Calculations on BiInCs2Br6 [Fm-3m, #225] ((001) in-plane biaxial strain of +2%) with evGW0@PBEsol yield a calculated electronic band gap of 1.93 eV. With r²SCAN+D3(BJ), we obtain for Ga2Pd5Sr [Immm, #71] (under biaxial strain of +2.4% in the (100) plane, other dimensions fixed) a DOS near E_F (about ±0.2 eV) of 0.300 states/eV per atom. Calculations on VNbAl2O8 [Pmma, #51] ((001) in-plane biaxial strain of +2.4%) with DFT-PBEsol yield an orientationally averaged effective hole mass (harmonic average) of 1.498 m0. With optB88-vdW, we obtain for IrAsTe [Pca21, #29] (remark: doubtful: it includes the strain energy of another functional's geometry) a ΔH_f of -0.23 eV per atom. Calculations on BaPdS2 [Cmcm] (-3% biaxial strain in the (001) plane, other dimensions held) with PBE0 yield a calculated electronic band gap of 2.17 eV. Calculations on Hg4PbMg2Se7 [R3m, #160] (4 GPa) with DFT-HSE06 yield a calculated electronic band gap of 0.81 eV. Calculations on TlAsP2S6 [P21] (on the lattice of TlSbP2S6) with DFT-PBEsol yield a conduction-band effective mass of 0.46 m0. Calculations on AlV2 [I4/mcm, #140] with PET-OMat-S (machine-learned potential) yield a lowest zone-centre optic mode frequency (negative when imaginary) of 58.77 1/cm.